First-principles data

compound  case  functional  remark  result
a free-standing (100) film of 8 cation layers cut from tetragonal (P42/nmc) Hf0.5Zr0.5O2  indexed on a 3.6 × 3.6 × 5.2 Å cell, Hf and Zr in alternate planes, with 3 HF taken up on each face per 37 Å² cell  one-shot HSE06 on r2SCAN+rVV10 orbitals and geometries  not checked against measurements; it may have no barrier to the lower form; sensitive to the arrangement of H; only metastable; the k-mesh can miss a band edge  ionisation energy (face with the higher vacuum level) 8.51 eV; ionisation energy (face with the lower vacuum level) 8.00 eV; electron affinity (face with the higher vacuum level) 2.89 eV; electron affinity (face with the lower vacuum level) 2.38 eV; calculated band gap (counting any surface states) 5.62 eV
vacuum-separated ZrO2 (001) slab containing 6 cation planes and constructed from the antipolar orthorhombic structure (space group Pbca)  planes indexed in a 10.1 Å × 5.3 Å × 5.1 Å cell, no surface passivation, 2 substitutional Y (Zr site, top cation layer) and 1 vacant O site per 53 Å² cell  one-shot HSE06 on r2SCAN+rVV10 orbitals and geometries  not checked against measurements; includes a lasting rearrangement of the host; the k-mesh can miss a band edge  ionisation energy (face near the dopants) 7.57 eV; ionisation energy (far face) 7.60 eV; electron affinity (face near the dopants) 2.64 eV; electron affinity (far face) 2.66 eV; calculated band gap (counting any surface states) 4.93 eV
a free-standing (110) film of 6 cation layers cut from rutile (P42/mnm) SnO2  2×1 cell, bare, doped with 1 Ge for Sn per 43 Å² cell, dopants in the second cation layer  one-shot HSE06 on r2SCAN+rVV10 orbitals and geometries  not checked against measurements; the k-mesh can miss a band edge  ionisation energy (face near the dopants) 8.72 eV; ionisation energy (far face) 8.63 eV; electron affinity (face near the dopants) 6.39 eV; electron affinity (far face) 6.30 eV; calculated band gap (counting any surface states) 2.33 eV
free-standing fluorite-type CeO2 (Fm-3m) nanosheet with (100) faces and 6 cation layers  3 HF(ads) per side per cell, cell area 29 Å²  HSE06 on r2SCAN+rVV10 geometries  not checked against measurements; some molecules are loosely bound and turn easily; sensitive to the arrangement of H; the k-mesh can miss a band edge  ionisation energy (mean of both faces) 8.49 eV; electron affinity (mean of both faces) 5.08 eV; calculated band gap (counting any surface states) 3.41 eV
slab model of the orthorhombic Pca21 HfO2 (111) surface (free-standing, 6 cation layers)  polar axis [001], adsorbed species: OH⁻ (positive face) and H⁺ (negative face), 1 each per 45 Å²  r2SCAN+rVV10  not checked against measurements; sensitive to the arrangement of H; the k-mesh can miss a band edge  ionisation energy (polarization's positive face) 6.52 eV; ionisation energy (polarization's negative face) 5.96 eV; electron affinity (polarization's positive face) 2.12 eV; electron affinity (polarization's negative face) 1.56 eV; calculated band gap (counting any surface states) 4.40 eV
substrate-free (01-11) slab of 6 cation planes cut from hexagonal La2O3 (space group P-3m1)  clean surfaces, biaxial strain ε = +2%, indices of the 3.9 × 3.9 × 6.1 Å bulk cell  HSE06 on r2SCAN+rVV10 geometries  this method missed its lab check; the k-mesh can miss a band edge  ionisation energy (from the bulk band edge, mean of both faces) 5.71 eV
slab model of the orthorhombic Pca21 ZrO2 (001) surface (free-standing, 6 cation layers)  1×2 slab, polar direction c, coverage of 2 OH⁻ (positive face) and 2 H⁺ (negative face) per 53 Å² cell, 1 substitutional Sn per cell on the Zr sublattice in the positive face's first cation plane  r2SCAN+rVV10  not checked against measurements; sensitive to the arrangement of H; the k-mesh can miss a band edge  ionisation energy (polarization's positive face) 6.83 eV; ionisation energy (polarization's negative face) 5.91 eV; electron affinity (polarization's positive face) 3.45 eV; electron affinity (polarization's negative face) 2.53 eV; calculated band gap (counting any surface states) 3.39 eV
slab model of the orthorhombic Pca21 HfO2 (001) surface (free-standing, 6 cation layers)  polar c axis, 1 × 2 in-plane cell, 2 OH⁻/H⁺ pairs (OH⁻ added to the positive face, H⁺ to the negative face), Al_Hf and F_O co-doping at 1 and 1 per 52 Å² cell, dopants in the middle layers  one-shot HSE06 on r2SCAN+rVV10 orbitals and geometries  not checked against measurements; sensitive to the arrangement of H; the k-mesh can miss a band edge  ionisation energy (polarization's negative face) 8.17 eV; electron affinity (polarization's positive face) 2.01 eV; electron affinity (polarization's negative face) 2.59 eV
a free-standing (001) film of 6 cation layers cut from antipolar orthorhombic (Pbca) HfO2  indexed on a 10.0 × 5.2 × 5.0 Å cell, bare, doped with 2 La for Hf and 1 O vacancy per 52 Å² cell, dopants in the outermost cation layer  one-shot HSE06 on r2SCAN+rVV10 orbitals and geometries  not checked against measurements; the k-mesh can miss a band edge  ionisation energy (face near the dopants) 5.43 eV; ionisation energy (far face) 7.84 eV; electron affinity (face near the dopants) 1.09 eV; electron affinity (far face) 3.49 eV; calculated band gap (counting any surface states) 4.35 eV
freestanding ZrO2 membrane with (101) faces and 6 cation layers, derived from the tetragonal P42/nmc polymorph  indexed on a 3.6 × 3.6 × 5.2 Å cell, 1×2 supercell, clean, 1 Si substituting for Zr per 91 Å² cell in the outermost cation layer  one-shot HSE06 on r2SCAN+rVV10 orbitals and geometries  not checked against measurements; the k-mesh can miss a band edge  ionisation energy (face near the dopants) 7.97 eV; ionisation energy (far face) 7.53 eV; electron affinity (face near the dopants) 2.80 eV; electron affinity (far face) 2.36 eV; calculated band gap (counting any surface states) 5.16 eV
unsupported ultrathin film of rutile-phase TiO2 (P42/mnm) consisting of 6 cation planes parallel to (110)  2×1, bare, 1 Hf for Ti per cell (38 Å²), dopants in the cation layer just beneath the outermost one  r2SCAN+rVV10  not checked against measurements; the k-mesh can miss a band edge  ionisation energy (face near the dopants) 7.88 eV; ionisation energy (far face) 7.61 eV; electron affinity (face near the dopants) 5.54 eV; electron affinity (far face) 5.26 eV; calculated band gap (counting any surface states) 2.34 eV
unsupported ultrathin film of rutile-phase TiO2 (P42/mnm) consisting of 10 cation planes parallel to (001)  2×2 (84 Å²), 4×[O ⟶ 2 F] on each face  one-shot HSE06 on r2SCAN+rVV10 orbitals and geometries  this method missed its lab check; the k-mesh can miss a band edge  ionisation energy (from the bulk band edge, mean of both faces) 9.32 eV
vacuum-separated ZrO2 (001) slab containing 6 cation planes and constructed from the antipolar orthorhombic structure (space group Pbca)  indexed on a 10.1 × 5.3 × 5.1 Å cell, bare, doped with 1 La for Zr and 1 interstitial H per 53 Å² cell, dopants in the middle layers  r2SCAN+rVV10  not checked against measurements; the k-mesh can miss a band edge  ionisation energy (face with the higher vacuum level) 6.98 eV; ionisation energy (face with the lower vacuum level) 6.51 eV; electron affinity (face with the higher vacuum level) 3.34 eV; electron affinity (face with the lower vacuum level) 2.87 eV; calculated band gap (counting any surface states) 3.64 eV